Simulation summary

[r2SCAN+rVV10] SiMe3(NHSiMe3) adsorbed on bare α-quartz SiO2(0001), closed by siloxane bridges, non-dissociative adsorption, θ = 0.70 nm⁻²: nearest nonbonded approach of adsorbate H to surface Si = 3.01 Å
[r²SCAN] Y-doped wurtzite AlN with Y on 16.7% of cation sites, (0001) film, biaxial strain ε = -1%, one quasi-random cation arrangement in an Al40Y8N48 cell (remark: the same calculation in r2SCAN+rVV10 missed its lab check): thickness coupling coefficient kt² = 7.2 %
[r2SCAN + Boltzmann transport with a constant mean free path] Hf2In5 (#127), r2SCAN lattice parameters and atomic positions (remark: not checked against measurements): relative resistivity change in a transverse magnetic field (orbital effect, averaged over three axes, B times mean free path of 100 T nm) = 4.0 %, relative resistivity change in a transverse magnetic field (orbital effect, averaged over three axes, B times mean free path of 1000 T nm) = 86 %, longitudinal orbital magnetoresistance Δρ/ρ at Bℓ = 100 T nm, averaged over three axes = 2.7 %, longitudinal orbital magnetoresistance Δρ/ρ at Bℓ = 1000 T nm, averaged over three axes = 42 %
[scalar-relativistic MP2] single gas-phase pair of neutral Rh and Re atoms, energy: CM frame, scattering: classical, potential: repulsive part, state: lowest found (remark: not checked against measurements; less sure, as one determinant describes the pair poorly; far from CCSD(T), as second order isn't enough): MTCS at 100 eV = 4.82 Å²
[transition-state theory on optB88-vdW//r2SCAN+rVV10] bare Ru(0001), trichloro(cyclopentadienyl)hafnium adsorbed on a full inhibitor layer of (dimethylamino)trimethylsilane (bound by SiMe3(NMe2) → SiC5H14N* + ½ H2; 1.9 per nm²), 1.57 nm² cell (remark: not checked against measurements; it binds more strongly between the inhibitors; rates may be too high at low temperature; with estimated vibrations): log10(k_des/s⁻¹) for molecular desorption at 150 °C = 11.4, log10(k_des/s⁻¹) for molecular desorption at 250 °C = 12.7
[ωB97X-D3(BJ)] reaction of SiH2Cl2 with HCOOH to form SiH2ClOCHO and HCl in the gas phase: ΔS_r(T = 298 K, P = 1 bar) = -17.5 J/(mol K), change in zero-point energy on reaction = -10.6 kJ mol⁻¹
[r2SCAN-D4//rev-vdW-DF2] solid Zn(C8H14NO2)2 (C8H14NO2 has SMILES CCCN=C(C)C=C([O-])OC), P-1 molecular crystal with 2 formula units in the primitive unit cell (remark: the same calculation in rev-vdW-DF2 missed its lab check on differences between like compounds): static sublimation energy without vibrational contributions = 134.9 kJ mol⁻¹, sublimation enthalpy ΔH_sub at 298 K = 131.2 kJ mol⁻¹, DFT-D4 dispersion term in the electronic sublimation energy = 85.4 kJ mol⁻¹
[r²SCAN] amorphous InGaZnO4 (cooled at 270 K/ps), Ga atom (bonded to 4 O at 1.80 to 1.91 Å) (the lower in coupling of 2 such), defect-free, quenched sample 7 (remark: such values missed their lab check; a learned potential made the glass): ⁷¹Ga quadrupolar coupling constant C_Q = 22.2 MHz, quadrupole asymmetry parameter η = 0.29